We ran LAK on r2SCAN geometries on an O atom (bonded to 2 Ga and 2 Zn at 1.84 to 2.15 Å) in amorphous Ga-Zn oxide (Ga:Zn = 2:1) (defect-free, quenched sample 2) (remark: such values missed their lab check; a learned potential made the glass) and found that its ¹⁷O NMR quadrupolar coupling parameter C_Q is 2.68 MHz.
We ran rev-vdW-DF2 on Co(cyclo[CCHCHCHCH])(CO)₂* → Co(CO)₂* + cyclo[CCHCHCHCH]* on the Al/Co-terminated CoAl(110) surface (remark: this method missed its lab check; no saddle, and the path may rise further) and found that its forward barrier on the proposed reaction coordinate, measured from the adsorbed reactant is 1.41 eV.
When [In(C₆H₁₅NO₃)(H₂O)₃]³⁺ in aqueous solution (capped octahedral, singlet, ligand bound by 3 alcohol OH and 1 amine N, protonated at coordinated alcohol O ×3; ligand, in any protonation state: triethanolamine) is calculated with B3LYP-D4/C-PCM with no outer waters, the max. harmonic vib. freq. is 3804 1/cm.
We ran PBE0-D3(BJ) on r2SCAN+rVV10 geometries on the reaction Si-O + H2S → Si-SH + H-O of one molecule with one Si-O bond in Si₂₇C₁₈O₄₅H₅₄ supercell representing low-k OSG (SiCOH) with 2 terminal methyls per 3 Si (for cleavage of one 1.63 Å bond selected for a low transition-state energy, where the attacked Si has 4 O neighbors and the departing O has 2 Si neighbors, with an Si–O–Si angle of 126°) (remark: not checked against measurements; the glass is a bond-switching model) and found that its encounter complex energy relative to the infinitely separated molecule and glass is -0.37 eV.
We ran r2SCAN+rVV10 on SiH₂I₂/Si₀.₅Ge₀.₅(100)-p(2×2), bare surface, buckled dimers (0.82 intact molecules per nm²) (remark: one random arrangement of the alloy; at best metastable, as a reacted form is lower in r2SCAN+rVV10) and found that its substrate deformation energy E_def,sub is 0.12 eV, its energy cost of distorting the adsorbate from its free geometry to its adsorbed geometry is 0.04 eV, its interaction energy between the distorted adsorbate and distorted surface is -0.96 eV, its E_ads,nl (nonlocal dispersion part of the adsorption energy) is -0.36 eV, its change in zero-point energy upon adsorption is 0.00 eV and its highest-frequency harmonic mode of the adsorbate is 2284 1/cm.
We ran rev-vdW-DF2//r2SCAN+rVV10 on the reaction OH* + HCOOH → O2CH* + H2O on a-SiO₂ with an OH site density of 4.1 sites/nm² (1.45 nm² periodic slab model) (remark: r2SCAN+rVV10 missed its lab check on barriers; a higher saddle may lie on the way; an unconfirmed saddle; one patch of a glass that a learned potential made; other bonds change too; the slab has a lower form) and found that its barrier height measured from the adsorbed state is 0.94 eV and its transition-state level, with the zero of energy at the separated reactants is 0.10 eV.
When the surface reaction CCC_ads → C2_ads + C_ads over Ru(0001) is calculated with harmonic transition-state theory on optB88-vdW//rev-vdW-DF2 (remark: the same calculation in rev-vdW-DF2 missed its lab check on barriers; only an estimate, as no saddle converged), the log₁₀ of the forward rate constant k_f (s⁻¹) at 200 °C is -1.1, the log₁₀ of the forward rate constant k_f (s⁻¹) at 300 °C is 1.4, the log₁₀ of the forward rate constant k_f (s⁻¹) at 400 °C is 3.1 and the base-10 logarithm of the per-site reverse rate constant in s⁻¹ at 300 °C and unit coverages is -0.9.
When the gas-phase dissociative electron attachment e⁻ + CrMe2 → CrMe + CH3⁻ is calculated with r2SCAN-D4//ωB97X-D3(BJ) (remark: not checked against measurements), the thermochemical onset at 0 K is 2.06 eV.
When a peroxide defect formed by hole self-trapping (charge state +2) in a-InGaZnO₄ (on atoms within a few angstroms of one oxygen site at the valence band top, originally bonded to zinc at 1.87 and 1.90 Å and indium at 2.06 Å) is calculated with HISS (remark: a learned potential made the glass; not checked against measurements, and a related check on crystals missed; a single hole may be bound too weakly; one site in one model; a lower form of another sort isn't counted), the effective U parameter (correlation energy) is -0.52 eV.
When a Zn atom (bonded to 5 O; 3.84 Å from the defect) at an O vacancy (charge +2; the missing O was bonded to 1 Ga and 3 Zn; nearest metals Zn at 1.8 Å, Zn at 2.3 Å, Zn at 2.3 Å, Ga at 2.3 Å and Ga at 3.2 Å) in a-In–Ga–Zn–O with cation ratio In:Ga:Zn = 1:1:4 is calculated with LAK on r2SCAN geometries (remark: such values missed their lab check; a learned potential made the glass; includes a lasting rearrangement of the glass), the ⁶⁷Zn NQCC (C_Q) is 24.3 MHz.
We ran HSE06 on r2SCAN geometries on an O atom (bonded to 1 In, 1 Ga and 2 Zn; 2.67 Å from the defect) at interstitial H (charge -1; as H on metal; nearest metals Zn at 1.7 Å, In at 1.9 Å, Zn at 3.2 Å, Ga at 3.3 Å and Ga at 3.3 Å) in a-In–Ga–Zn–O with cation ratio In:Ga:Zn = 1:1:2 (remark: such values missed their lab check; a learned potential made the glass; usually not the lowest form at this charge) and found that its ¹⁷O NMR quadrupolar coupling parameter C_Q is -2.65 MHz.
We ran HSE06 on r2SCAN+rVV10 geometries on Sc,Ta-codoped polar orthorhombic Hf₀.₅Zr₀.₅O₂ (Pca2₁) with 6.25% Sc and 6.25% Ta on the cation sites (fully relaxed, one Hf₁₄Zr₁₄Sc₂Ta₂O₆₄ SQS, uniform shift-across (SA) switching path through Pbcm, O passing through the cation planes) and found that its calculated band gap E_g (at the transition state) is 5.24 eV.